Calculations on Fe incorporated on the vanadium sublattice (Fe_V) in LiVSe2 (R3m) (1 of 7 replaced) with SevenNet-l3i5 (machine-learned potential) yield a substitution energy E_sub of 1.41 eV.

With r2SCAN-L, we obtain for Pd incorporated on the Ti sublattice (Pd_Ti) in NiAs-type TiSe (1 of 18 replaced) (remark: doubtful: it includes the strain energy of another functional's geometry) a substitution energy E_sub of 1.36 eV.

With r²SCAN, we obtain for Br incorporated on the S sublattice (Br_S) in ZrS (P4/nmm) (1 of 16 replaced) a substitution energy E_sub of 2.15 eV.

With optB88-vdW, we obtain for Pt substituting for Cu in Ti5Cu (Cmmm) (1 in 6) (remark: doubtful: it includes the strain energy of another functional's geometry) a substitution energy E_sub of -2.07 eV.

Calculations on S substituting for O in Ba2MgMoO6 (Fm-3m) (1 in 24) with GGA-PBEsol yield a substitution energy E_sub of 4.09 eV.

Calculations on Pb incorporated on the Sn sublattice (Pb_Sn) in SnSb2Te4 (R-3m) (1 of 4 replaced) with PET-MAD-S 1.6 (machine-learned potential) (remark: doubtful: it includes the strain energy of another functional's geometry) yield a substitution energy E_sub of -0.41 eV.

With r²SCAN, we obtain for N substituting for S (site 2 of 4) in MnSb2S4 (P-1) (1 in 16) (remark: not the ground state; doubtful: it includes the strain energy of another functional's geometry) a substitution energy E_sub of 2.00 eV.

With PET-OMat-S (machine-learned potential), we obtain for Li substituting for Pd in Pd (Fm-3m) (1 in 27) a substitution energy E_sub of -1.16 eV.

Calculations on P substituting for Mg in antifluorite Mg2Ge (Fm-3m) (1 in 16) with vdW-DF-C09 (remark: doubtful: it includes the strain energy of another functional's geometry) yield a substitution energy E_sub of 1.92 eV.

Calculations on Cs incorporated on the Ba sublattice (Cs_Ba) in BaPtBi3 (P1) (1 of 6 replaced) with GGA-PBEsol yield a substitution energy E_sub of 1.58 eV.

With BEEF-vdW, we obtain for Co incorporated on the Mn sublattice (Co_Mn) in L21 MnRh2Al (1 of 8 replaced) (remark: doubtful: it includes the strain energy of another functional's geometry) a substitution energy E_sub of 0.90 eV.

With MACE-MPA-0 (machine-learned potential), we obtain for Nb incorporated on the Hf sublattice (Nb_Hf) in HfTi4C2N3 (I4mm) (1 of 5 replaced) a substitution energy E_sub of 1.65 eV.